First-principles data

GaN, Mn_{Ga}–P_{N} center, charge +1, spin 3/2, about Cs symmetry, nucleus: Ga with 4 N at 1.93 to 1.95 Å, 3.29 Å from the atom with the most spin, mean of 2 alike / HSE06 (remark: the isotropic part lacks core polarization) / isotropic hyperfine parameter a(⁶⁹Ga): 21.3 MHz / axial hyperfine coupling constant b of ⁶⁹Ga (with A∥ = a + 2b): 1.60 MHz
monoclinic Ga2O3, Fe_{Ga}–In_{Ga} center, charge +1, spin 2, on the Ga site with 6 O at a mean 2.00 Å and the Ga site with 6 O at a mean 2.00 Å, about C1 symmetry, nucleus: Ga with 4 O at 1.82 to 1.89 Å, 3.39 Å from the atom with the most spin / HSE06 (remark: the ground state is unsure; the isotropic part lacks core polarization) / isotropic hyperfine parameter a(⁶⁹Ga): 8.45 MHz / axial hyperfine coupling constant b of ⁶⁹Ga (with A∥ = a + 2b): 0.88 MHz